DFT results

LDA gives zinc blende cadmium(II) selenide (+2% biaxial strain in the (110) plane) an energy relative to the unstrained structure of 5.474 meV per atom and a mean in-plane stress σ∥ (positive = tensile) of 1.710 GPa.
r²SCAN gives spinel magnesium orthogermanate (+1.2% uniaxial strain along [001]) an energy relative to the unstrained structure of 0.852 meV per atom and a uniaxial tensile stress (negative in compression) of 2.737 GPa.
AM05 gives CsRbLiRhBr6 [P3m1] (-1.5% biaxial strain in the (11-20) plane) an energy relative to the unstrained structure of 1.058 meV per atom and a mean in-plane stress σ∥ (positive = tensile) of -0.375 GPa.
PBEsol predicts that monoclinic ordered CuGaSe1.5Te0.5 [No. 5] (+1.2% shear strain between [100] and [010]) has an energy relative to the unstrained structure of 0.410 meV per atom and a shear component of the stress tensor of 0.481 GPa.
r²SCAN predicts that tetragonal Ga3PAs2 [No. 119] (-1.2% biaxial strain in the (001) plane) has an energy relative to the unstrained structure of 2.843 meV per atom and a mean in-plane stress σ∥ (positive = tensile) of -1.660 GPa.
PET-OMat-S (machine-learned potential) gives tetragonal Si3C [No. 115] (+1.6% biaxial strain in the (001) plane, other dimensions held) an energy relative to the unstrained structure of 6.009 meV per atom and a mean in-plane stress σ∥ (positive = tensile) of 3.883 GPa.
r²SCAN+D3(BJ) predicts that trigonal ordered Hf0.25Zr0.25Ti0.5S2 [No. 156] (-1% uniaxial strain along [11-20]) has an energy relative to the unstrained structure of 0.942 meV per atom and a uniaxial tensile stress (negative in compression) of -1.462 GPa.
MACE-MPA-0 (machine-learned potential) predicts that rhombohedral MgZn2In2O6 [No. 160] (+2% biaxial strain in the (11-20) plane, other dimensions held) has an energy relative to the unstrained structure of 8.372 meV per atom and a mean in-plane stress σ∥ (positive = tensile) of 4.843 GPa.
MS1 gives orthorhombic Si2CSn [No. 42] (+3.6% biaxial strain in the (001) plane) an energy relative to the unstrained structure of 30.18 meV per atom and a mean in-plane stress σ∥ (positive = tensile) of 7.018 GPa.
rigid-ion Morse (force field) gives tetragonal zirconium orthogermanate [No. 141] (+1% biaxial strain in the (001) plane, other dimensions held) an energy relative to the unstrained structure of 4.235 meV per atom and a mean in-plane stress σ∥ (positive = tensile) of 5.589 GPa.
PBEsol predicts that orthorhombic Sr3PbO4 [No. 38] (+1.5% biaxial strain in the (100) plane) has an energy relative to the unstrained structure of 3.886 meV per atom and a mean in-plane stress σ∥ (positive = tensile) of 2.339 GPa.
PBEsol gives tetragonal calcium wolframate (+1.12% shear strain between [110] and [001]) an energy relative to the unstrained structure of 0.147 meV per atom and a shear component of the stress tensor of 0.327 GPa.
r²SCAN predicts that ScIn2N3 [P-3m1] (-0.5% biaxial strain in the (0001) plane) has an energy relative to the unstrained structure of 0.972 meV per atom and a mean in-plane stress σ∥ (positive = tensile) of -2.239 GPa.
PBEsol predicts that orthorhombic Ba2PbF6 [No. 71] (-0.8% biaxial strain in the (010) plane) has an energy relative to the unstrained structure of 0.757 meV per atom and a mean in-plane stress σ∥ (positive = tensile) of -0.822 GPa.
PET-OMat-S (machine-learned potential) predicts that delafossite copper aluminum dioxide [No. 166] (+1.5% biaxial strain in the (10-10) plane, other dimensions held) has an energy relative to the unstrained structure of 6.671 meV per atom and a mean in-plane stress σ∥ (positive = tensile) of 6.697 GPa.
LDA gives tetragonal MgIn2GeN4 [No. 121] (-1.5% biaxial strain in the (100) plane) an energy relative to the unstrained structure of 3.729 meV per atom and a mean in-plane stress σ∥ (positive = tensile) of -2.923 GPa.